Computed values

Task: estimate the HSE06 result for Co3RuSr8 (Pm-3m, cubic) (constrained to the Sr8RuIr3 lattice) (remark: doubtful).
Answer: magnetic moment per atom 0.47 μB/atom